Calculated properties

In₂SeS (space group R3m), nanosheet, 3-layer slab / r2SCAN+D3(BJ) (remark: doubtful) / mh* (harmonic average over directions) 2.000 m_0